Within RS-DDH, Zn2SSe (P3m1) is found to have a theoretical Eg^dir of 2.689 eV. hexagonal Sr2Cu2PAs (P-6m2, no. 187) was studied in r2SCAN, where its volumetric mass density equals 5.252 g/cm^3, its average nearest-neighbor distance ⟨dNN⟩ equals 2.675 angstrom, its a-axis length equals 4.178 angstrom, its c equals 8.538 angstrom and its average Cu-site bond length (3 nearest neighbors) equals 2.412 angstrom. HfMoTi2N4 (Pmmm) was studied in r2SCAN, where its mean atomic volume equals 10.3 Å3/atom. Within RS-DDH, orthorhombic AgNO3 (P21212, no. 18) is found to have a theoretical bandgap of 4.24 eV. Within r2SCAN, cubic AlTaO4 (F-43m, no. 216) (constrained to the AlVO4 lattice) is found to have a minimum optical phonon frequency ω_min at the Γ point (imaginary modes negative) of -217.1 1/cm. Within PBEsol, trigonal Cs3FI2 (P-3m1, no. 164) is found to have a static dielectric constant κ of 9.5. Within SevenNet-l3i5+D3(BJ) (machine-learned potential), tetragonal BaCa3O4 (P4/mmm, no. 123) is found to have a minimum optical phonon frequency ω_min at the Γ point (imaginary modes negative) of -170.3 1/cm. rhombohedral LaAlO3 (R-3c) was studied in HSE06, where its theoretical bandgap equals 5.46 eV. Experiment gives LaAlO3 (R-3c) a band gap of 5.6 eV (perovskite). Within HSE06, monoclinic Cd3Zn2STe4 (Cm, no. 8) (biaxial ε∥ = -3.6%, (010) plane) is found to have an a-axis length of 14.13 angstrom, a cell length b of 4.564 angstrom, a c of 10.43 angstrom, a volumetric mass density of 5.726 g/cm^3, an average nearest-neighbor distance ⟨dNN⟩ of 2.581 angstrom and a distance from tellurium to the closest atom in its first coordination shell of 2.616 angstrom. Within r2SCAN, orthorhombic KAuSe (Pnma, no. 62) is found to have a me* of 0.45 mₑ. Within PET-OMat-S (machine-learned potential), cubic CrMn2Ni (Fm-3m, no. 225) is found to have an E_f of -0.02 eV/atom. cubic Ti2WRu (Fm-3m, no. 225) was studied in PBEsol, where its θD^el equals 346.0 K. tetragonal LuY4 (I4/m, no. 87) was studied in PBEsol, where its mean atomic volume equals 30.1 Å3/atom. hexagonal Ru4RhAl (P-6m2, no. 187) was studied in PBEsol, where its minimum optical phonon frequency ω_min at the Γ point (imaginary modes negative) equals 72.76 1/cm, its phonon-limited basal-plane resistivity at 300 K equals 17.28 μΩ-cm, its e-ph resistivity at 300 K (I ∥ c) equals 74.12 μΩ-cm, its λep equals 0.858 and its electronic MFP λe (T = 300 K) equals 3.639 nm. Within PBEsol, Ca2PtGaN (P4/mmm) is found to have a minimum optical phonon frequency ω_min at the Γ point (imaginary modes negative) of 30.32 1/cm. trigonal GaAl2PSb2 (P3m1, no. 156) was studied in LDA, where its elastic modulus C33 equals 129.2 GPa, its elastic modulus C44 equals 32.75 GPa, its Poisson's ratio νH in the Hill approximation equals 0.257, its empirical Vickers hardness estimate equals 5.609 GPa, its aggregate compressional wave velocity VP equals 5.099 km s⁻¹ and its polycrystalline transverse sound velocity equals 2.917 km s⁻¹. Within PET-OMat-S (machine-learned potential), rhombohedral Mg2Zn3S2Te3 (R3m, no. 160) is found to have a minimum optical phonon frequency ω_min at the Γ point (imaginary modes negative) of 16.73 1/cm. Within r2SCAN, monoclinic TaNb3SbN3 (Cm, no. 8) is found to have a theoretical bandgap of 0.00 eV. Within HSE06, tetragonal W2MoSi (P42/mmc, no. 131) is found to have a theoretical bandgap of 0.00 eV. Within r²SCAN-L, tetragonal AuGa (I41/amd, no. 141) is found to have an E_f of 0.00 eV/atom. Within rMS-RPBEl, rhombohedral Ru2Pt (R32, no. 155) is found to have a mean atomic volume of 13.9 Å3/atom. monoclinic In3BN2P2 (Pm, no. 6) was studied in rSCAN, where its theoretical bandgap equals 0.00 eV. Within rMS-RPBEl, trigonal Ti2S2SeTe (P3m1, no. 156) is found to have a theoretical bandgap of 0.00 eV. monoclinic CuCdAlS3 (Cm, no. 8) was studied in r2SCAN, where its θD^el equals 320.6 K. Within MACE-MPA-0 (machine-learned potential), orthorhombic SrCaPt2Ge2Si4 (Amm2, no. 38) is found to have a mean atomic volume of 19.1 Å3/atom. Within LDA, tetragonal Ba2TeO (P4/mmm, no. 123) (remark: doubtful: it includes the strain energy of another functional's geometry) is found to have a mixing energy relative to BaO and BaTe in the Fm-3m structure of 560.0 meV atom⁻¹. Within r2SCAN, NiAs-type MgSe (P63/mmc, no. 194) (biaxial ε∥ = +0.75%, (0001) plane) is found to have a theoretical bandgap of 3.15 eV. In experiments on unstrained MgSe (zinc blende, F-43m), the band gap is 4.05 eV (300 K). Within PBEsol, monoclinic CaPbCdO2ICl (Cm, no. 8) is found to have an average ε∞ of 4.929 and a directionally averaged long-wavelength refractive index of 2.220. Within PBEsol, tetragonal PdCuZn2 (P4/mmm, no. 123) is found to have a ρ0λ averaged over transport directions of 8.118 10⁻¹⁶ Ω m², a resistivity–mean free path product in the basal plane of 8.170 10⁻¹⁶ Ω m², a bulk resistivity × MFP, c direction of 8.017 10⁻¹⁶ Ω m² and a Poisson's ratio νH in the Hill approximation of 0.400. Within r²SCAN+D3(BJ), monoclinic TeSe2 (C2, no. 5) (biaxial ε∥ = -1.5%, (010) plane) is found to have a volumetric mass density of 5.544 g/cm^3 and a strain perpendicular to the (010) plane of 1.829 %. monoclinic GaSbTa2O8 (P2, no. 3) was studied in SCAN (remark: doubtful: it includes the strain energy of another functional's geometry), where its mixing energy relative to SbTaO4 and GaTaO4 in the Pnc2 structure equals 39.13 meV atom⁻¹. tetragonal Zn4SSe3 (I-42m, no. 121) ([001] axis strained by +2%, remaining dimensions unchanged) was studied in r2SCAN, where its average nearest-neighbor distance ⟨dNN⟩ equals 2.402 angstrom, its distance from selenium to the closest atom in its first coordination shell equals 2.461 angstrom and its distance from selenium to the furthest atom in its first coordination sphere equals 2.472 angstrom.